Calculated properties

Within PBE+D3(BJ), trigonal W2SeTe3 in P-3m1 (P-3m1 atomic arrangement with 5% mixed pairs) is found to have an E_f of -0.17 eV/atom.
Within DFT-PBE, Ca3Hg2 in P4/mbm is found to have an E_f of -0.48 eV/atom. Measurements on it find a formation enthalpy of -239 kJ/mol, or -0.496 eV/atom (298 K, Knudsen effusion mass spectrometry).
orthorhombic SnGe2SiO8 in Imm2 was studied in PBE+D3(BJ) (remark: doubtful: it includes the strain energy of another functional's geometry), where its E_f equals -1.91 eV/atom.
Within DFT-PBEsol, cubic K4Br3Cl in Im-3m is found to have an E_f of -1.83 eV/atom.
tetragonal Pt3Ir3Ti2B2 in P4mm was studied in DFT-PBEsol (remark: doubtful: it includes the strain energy of another functional's geometry), where its E_f equals -0.40 eV/atom.
Within PBE+D3(BJ), orthorhombic Bi3K4 in Cmcm (remark: doubtful: it includes the strain energy of another functional's geometry) is found to have an E_f of -0.34 eV/atom.
cubic Nb2BiNaO6 in Fm-3m was studied in DFT-r2SCAN, where its E_f equals -2.30 eV/atom.
rhombohedral Zn3GeO4 in R3m was studied in MACE-MPA-0 (machine-learned potential) (remark: doubtful: it includes the strain energy of another functional's geometry), where its E_f equals -1.38 eV/atom.
Within MACE-MPA-0 (machine-learned potential), Mg2LaNbO6 in C2/m is found to have an E_f of -2.89 eV/atom.
Within DFT-PBEsol, W2MoN3 in Imm2 (Imm2 order with 42% unlike pairs) is found to have an E_f of -0.39 eV/atom.
Co3NiSiGe in P3m1 was studied in DFT-PBEsol, where its E_f equals -0.34 eV/atom.
orthorhombic HfZr2N3 in Immm was studied in DFT-PBE (remark: doubtful: it includes the strain energy of another functional's geometry), where its E_f equals -1.93 eV/atom.
Al3B5N8 in P3m1 was studied in DFT (LDA) (remark: doubtful: it includes the strain energy of another functional's geometry), where its E_f equals -0.84 eV/atom.
PdCuIn in P3m1 was studied in DFT-r2SCAN (remark: doubtful: it includes the strain energy of another functional's geometry), where its E_f equals -0.27 eV/atom.
Within DFT-PBEsol, tetragonal Au2YBaO5 in P4/mmm (remark: doubtful: it includes the strain energy of another functional's geometry) is found to have an E_f of -1.44 eV/atom.
Within PBE+D3(BJ), rhombohedral WSSe in R3m is found to have an E_f of -0.74 eV/atom.
monoclinic Zn5HgS4Se2 in Cm was studied in PBE+D3 (remark: doubtful: it includes the strain energy of another functional's geometry), where its E_f equals -0.77 eV/atom.
Within SevenNet-0 (machine-learned potential), tetragonal NbTaK2S6 in P4/mmm is found to have an E_f of -0.94 eV/atom.
InGaSbAs in P3m1 was studied in DFT-PBE, where its E_f equals -0.12 eV/atom.
orthorhombic Cu2AgCo in Pmm2 was studied in DFT-PBEsol, where its E_f equals 0.27 eV/atom.
Ta2AsP in P-6m2 (P-6m2 order with 62% unlike pairs) was studied in DFT-PBE, where its E_f equals -0.72 eV/atom.
Within SevenNet-0 (machine-learned potential), tetragonal Sn2AgCd2 in I4_1/amd is found to have an E_f of 0.00 eV/atom.
PbSiGe2 in P-4m2 was studied in DFT-PBEsol, where its E_f equals 0.21 eV/atom.
trigonal MoTaS2Se2 in P3m1 was studied in SCAN (remark: doubtful: it includes the strain energy of another functional's geometry), where its E_f equals -0.88 eV/atom.